Computed values

According to BEEF-vdW, K1 Sc1 Te2 (P63/mmc) has a m_e* of 0.75 m_e.

At the HISS level, Al1 In1 Pd2 (P4/mmm) shows a C13 of 122.7 GPa, a C33 of 193.0 GPa, a C44 of 69.72 GPa, a VRH Poisson's ratio of 0.341, a longitudinal wave speed c_L in a polycrystal of 4.823 km s⁻¹ and an isotropic aggregate V_S of 2.371 km s⁻¹.

At the r²SCAN level, Ga1 Ni1 Ru1 Sc1 (F-43m) (on the lattice of ScRuNiAl) (remark: without LO-TO splitting) shows a highest-frequency Γ mode without LO–TO splitting of 270 cm^-1.

At the BEEF-vdW level, Hg1 Mg1 O6 Zn4 (C2) (remark: doubtful: the cell and its end members may not have kept one structure) shows an energy of mixing ΔE_mix (reference states: Mg5HgO6 and Zn5HgO6, both in space group C2/m) of 0.184 meV per atom.

At the r²SCAN level, H1 Mo2 (C2/m) shows a Mo-site bond distance averaged over the first neighbor shell of 2.016 Å.

At the OFR2 level, Sr2ScWS3O3 (Cm) shows a volume per atom of 17.6 Å3/atom.

According to BEEF-vdW, Al1 Cr1 Cu1 (P4/nmm) has a volume per atom of 12.7 Å3/atom.

At the r²SCAN level, Ag6 Al1 In1 (P4/mmm) shows a formation enthalpy of -0.03 eV/atom.

According to PET-OMat-S (machine-learned potential), Al2 Ga2 N1 Sb3 (R3m) has a formation enthalpy of 0.05 eV/atom.

At the OFR2 level, MgPd2Zn (P4/mmm) shows a volume per atom of 14.6 Å3/atom.

According to TPSS, Au2 Hf1 (I4/mmm) has a calculated energy band gap of 0.00 eV.

According to GGA-PBEsol, WRh2Al (I4/mmm) (on the lattice of TaRh2Al) has an average DOS within approximately ±0.2 eV of the Fermi level of 0.953 states/eV per atom, a ⟨v_F⟩ of 2.813 10⁵ m/s, a free-carrier plasma energy averaged over all directions of 4.440 eV, a basal-plane Drude plasma energy ħω_p of 4.592 eV, a Drude plasma energy ħω_p along the c axis of 4.120 eV and a ⟨ρλ⟩ (orientational average) of 8.534 10⁻¹⁶ Ω m².